Computed values

trigonal Ge2 In1 Sb1 Te5 (P3m1, trigonal), -3% uniaxial deformation along [1-100] by rVV10 → elastic strain energy 3.480 meV per atom, applied uniaxial stress (σ > 0 for tension) -1.174 GPa
trigonal C2 Si1 W1 (P3m1, trigonal), under biaxial strain of +1% in the (0001) plane by PET-OMat-S (machine-learned potential) → elastic strain energy 2.760 meV per atom, average in-plane normal stress (+ tensile, − compressive) 3.717 GPa
orthorhombic TiSi (titanium monosilicide) (Cmmm, orthorhombic), under biaxial strain of -1.5% in the (001) plane by PET-OMAD-S (machine-learned potential) → elastic strain energy 5.002 meV per atom, average in-plane normal stress (+ tensile, − compressive) -3.823 GPa
rhombohedral Ga6 In1 Sb7 (R3m, rhombohedral), -1% uniaxial deformation along [11-20] by PET-OMAD-S (machine-learned potential) → elastic strain energy 0.601 meV per atom, applied uniaxial stress (σ > 0 for tension) -0.652 GPa
orthorhombic Al2 Cs1 Ge2 La1 (Pmm2, orthorhombic), under biaxial strain of +2.4% in the (001) plane, other dimensions fixed by SevenNet-0 (machine-learned potential) → elastic strain energy 8.003 meV per atom, average in-plane normal stress (+ tensile, − compressive) 1.823 GPa
Ge3Si3N8 (Pm), +1.6% biaxial strain in the (001) plane, other dimensions held by DFT (PBE) → elastic strain energy 8.426 meV per atom, average in-plane normal stress (+ tensile, − compressive) 7.261 GPa
orthorhombic F3 Fe2 O1 (Cmcm, orthorhombic), under biaxial strain of +0.5% in the (001) plane by PET-OMat-S (machine-learned potential) (remark: not the ground state) → elastic strain energy 0.289 meV per atom, average in-plane normal stress (+ tensile, − compressive) 0.752 GPa
hexagonal As1 Au1 Sr1 (P6_3/mmc, hexagonal), under biaxial strain of +3% in the (10-10) plane, other dimensions fixed by DFT (PBE) → elastic strain energy 16.23 meV per atom, average in-plane normal stress (+ tensile, − compressive) 3.232 GPa